{"compound": "InYSe2", "space_group": "R3m", "method": "AM05", "remark": "doubtful: it includes the strain energy of another functional's geometry", "E_form [eV/atom]": -1.2}